Computed values

DD-PBE0 on HSE06 geometries predicts that Zn on Si's site next to interstitial Cu in diamond cubic Si in Fd-3m (charge +1, spin 1, about C3v symmetry, nucleus: Si with 4 Si at 2.35 Å, 3.83 Å from the atom with the most spin, mean of 3 alike) (remark: the ground state is unsure; probably depends on the cell's size; the isotropic part lacks core polarization) has an A_iso(²⁹Si) of -4.43 MHz and a b(²⁹Si) (A∥ = a + 2b) of -2.26 MHz. DFT-HSE06 predicts that interstitial H next to interstitial H in 4H-SiC in P63mc (4H polytype, charge -1, spin 1/2, about C1 symmetry, nucleus: Si with 1 H at 1.81 Å and 4 C at 1.89 to 1.94 Å, 3.88 Å from the atom with the most spin) (remark: this charge is never the stable one; the isotropic part lacks core polarization) has an A_iso(²⁹Si) of -63.8 MHz and a b(²⁹Si) (A∥ = a + 2b) of -4.53 MHz. PBEsol on HSE06 geometries gives the point defect Sc_Si in quartz (silica) in No. 154 (charge 0, spin 1/2, about C1 symmetry, nucleus: Si with 4 O at 1.60 to 1.63 Å, 4.17 Å from the atom with the most spin) (remark: HSE06, which gave the structure, may spread the hole too far; the isotropic part lacks core polarization) an A_iso(²⁹Si) of 0.94 MHz and a b(²⁹Si) (A∥ = a + 2b) of -0.13 MHz. r2SCAN on HSE06 geometries predicts that the point defect Si_N in β-silicon nitride in No. 176 (charge +2, spin 1/2, on the N site with 3 Si at a mean 1.73 Å, about C1 symmetry, nucleus: Si with 3 N at 1.68 to 1.70 Å and 1 Si at 2.33 Å, 2.33 Å from the atom with the most spin) (remark: the isotropic part lacks core polarization) has an A_iso(²⁹Si) of -75.8 MHz and a b(²⁹Si) (A∥ = a + 2b) of -17.6 MHz.